DFT results

| Crystal | Space group | Case | Functional | Result | measured |
|---|---|---|---|---|---|
| pyrophanite (MnTiO<sub>3</sub>) | - | - | r²SCAN | energy of formation -2.8 eV/atom | formation enthalpy = -1355.6 kJ/mol (298 K) |
| melilite-type Ca<sub>2</sub>MgGe<sub>2</sub>O<sub>7</sub> (101) | - | - | r²SCAN | surface energy 0.9 J/m2 | - |
| Sc6WO12 | R-3 | - | HSE06 | electronic permittivity 4.40; lowest optical vibration at Γ 135 cm⁻¹; highest vibration at Γ, with the longitudinal shift 859 cm⁻¹ | - |
| HfNb3N6 | P21/m | element: N, hole: whole | r2SCAN, with a whole hole | first inflection of the N K edge with a whole hole 396.4 eV; first peak of the N K edge with a whole hole 398.1 eV; cross-section at the first peak of the N K edge with a whole hole 1.096 Mb; tallest peak of the N K edge with a whole hole 402.4 eV | - |
| La4NiSn8 | Pmm2 | - | r2SCAN+rVV10 | density 7.22 g/cm³; energy above competing phases 15 meV/atom; cohesive energy 4.56 eV/atom; states at Fermi level 0.36 per eV per atom | - |
| monoclinic P<sub>4</sub>S<sub>6</sub> | P2<sub>1</sub>/c, no. 14 | - | r2SCAN+rVV10 | volume 23 Å³/atom | - |
| orthorhombic KZnScTe<sub>3</sub> (010) | Cmcm, no. 63 | - | r2SCAN+rVV10 | ionization energy 3.1 eV | - |
| orthorhombic Ho<sub>4</sub>CdS<sub>2</sub> | Cmcm, no. 63 | - | r²SCAN | volume 24 Å³/atom | - |
| melilite-type Ca<sub>2</sub>CoSi<sub>2</sub>O<sub>7</sub> (111) | - | - | r²SCAN | surface energy 1.1 J/m2 | - |
| orthorhombic Sr<sub>2</sub>PdO<sub>3</sub> (001) | Immm, no. 71 | - | r2SCAN+rVV10 | ionization energy 3.0 eV | - |
| tetragonal BaAl<sub>3</sub>Si | I4mm, no. 107 | - | r²SCAN | density 3.64 g/cm³; energy above competing phases 48 meV/atom; cohesive energy 3.77 eV/atom; states at Fermi level 0.31 per eV per atom | - |
| orthorhombic BiCu<sub>3</sub>S<sub>3</sub> | P2<sub>1</sub>2<sub>1</sub>2<sub>1</sub>, no. 19 | - | r2SCAN+rVV10 | net moment 0.0 μB/atom | - |